First-principles data

Compound & Space group & System & Theory & Remark & Result \\
\hline
a-Ga-Zn-O (cation ratio Ga:Zn = 1:2) & - & O atom (bonded to 1 Ga and 3 Zn; 3.66 Å from the defect) at an O vacancy with one H 3.9 Å away (charge -1; as H on metal; the missing O was bonded to 4 Zn; the metals nearest to the vacant site are Zn at 1.6 Å, Zn at 1.8 Å, Zn at 1.9 Å, Zn at 2.1 Å and Zn at 2.9 Å) & LAK on r2SCAN geometries & such values missed their lab check; a learned potential made the glass; it may ionize in a larger cell; metals trap two of the electrons, and in HSE06 such forms are almost never as stable as charge +1 & ¹⁷O C_Q -3.71 MHz \\
third transition state in the aqueous cleavage of the Si-O bond of SiF3-OSi(OH)3 (a cluster model of SiO2) by water (helped by F⁻) & - & 3 further explicit waters, etchant at 1 mol/L, associative path; at this point: H transfer & ωB97M-V/SMD//B3LYP-D4 & - & Wiberg bond index (WBI) for the Si-O bond to the departing group 0.44; IAO net charge q(Si) of the central atom 1.95 e; IAO-derived partial atomic charge on the O being displaced -0.92 e \\
H/Ge(001)-(2×1), H-covered everywhere but the reaction site & - & reaction BCl2* + H* → BCl* + HCl(g) (elimination from an adsorbed fragment; the group's Cl leaves with the other site's H, and its B atom bonds to that site) at the two atoms of one dimer (Ge-BCl2 and Ge-H), 2.56 nm² cell & RPBE//r2SCAN+rVV10 & not checked against measurements; other bonds change too & reverse barrier height with respect to the products in their adsorbed state 0.43 eV \\
(101)-oriented alpha-cristobalite SiO₂ with 4.9 Q3 Si-OH surface sites per nm² & - & band of the Si-O stretch of O bonded to Si and Y (the lower in wavenumber of 2 such; one mode per cell) at the reacting site before the step Y-O-H* + HfCl4 → Y-O-HfCl3* + HCl (earlier: YCp3 binds at O-H and loses Cp as CpH, then H2O replaces the grafted group's Cp with OH, releasing CpH (twice)), 1.6 nm² cell & r2SCAN+rVV10 & one OH had gained or lost an atom beforehand, which the equation doesn't show & average length of the stretching bonds 1.586 angstrom \\
amorphous In-Ga-Zn oxide (In:Ga:Zn = 10:1:1) & - & nearest metal to an H on metal at interstitial H (charge -1) & LAK on r2SCAN geometries & such values missed their lab check, which had only other elements; a learned potential made the glass; some sites aren't minima in HSE06; some sites include a lasting rearrangement of the glass; most sites probably have a lower form & ¹¹⁵In C_Q magnitude (mean of 24 In sites) 257 MHz; smallest ¹¹⁵In NMR quadrupolar coupling magnitude C_Q among 24 sites where the atom in question is indium 146 MHz; ¹¹⁵In C_Q magnitude (max. of 24 In sites) 379 MHz; site-to-site variation in the absolute ¹¹⁵In quadrupole coupling constant C_Q (1σ, 24 indium sites) 59 MHz; magnitude of the ¹¹⁵In quadrupole coupling constant C_Q (e²qQ/h), mean of 10 sites bonded to 4 O and 1 H 281 MHz; magnitude of the ¹¹⁵In quadrupole coupling constant C_Q (e²qQ/h), mean of 14 sites bonded to 5 O and 1 H 240 MHz \\
MnCl2(10-14) & - & reaction Mn* + 2 Cl* + 2 HNMe2(g) → Mn vacancy + Mn(NMe2)2(g) + 2 HCl(g) at a top Mn atom (originally bonded to 5 Cl), 1.58 nm² cell & rev-vdW-DF2//r2SCAN+rVV10 & r2SCAN+rVV10 missed its lab check on which materials etch & total reaction energy per atom removed 4.69 eV \\
monoclinic HfO₂ & P2₁/c, #14 & (Nb_{Hf} + Mg_{Hf}) complex, charge 0, spin 1/2, about C1 symmetry, nucleus: O with 3 Hf at 2.03 to 2.16 Å, 2.88 Å from the atom with the most spin & DFT-HSE06 & this charge is never the stable one & smallest-magnitude principal value of the ¹⁷O hyperfine tensor 0.20 MHz; intermediate-magnitude principal value of the ¹⁷O hyperfine tensor 0.54 MHz; ¹⁷O A-tensor eigenvalue of largest magnitude -14.6 MHz; core correction A1c to the ¹⁷O Fermi-contact hyperfine coupling 4.07 MHz \\
Ni(EtCp)2 adsorbed on Al/Ni-terminated NiAl(110) precovered with 1.8 CH3CH(CH2)CH3 per nm² & - & 1.64 nm² cell & rev-vdW-DF2 & this method missed its lab check on clean surfaces; it binds differently on the clean surface & change in adsorption energy relative to the clean surface (positive = weaker binding) -0.16 eV \\